Simulation summary

When CrZrO4 in I4_1md is calculated with r2SCAN meta-GGA, the lead of the best altermagnetic order over the best other is -74.2 meV per magnetic atom.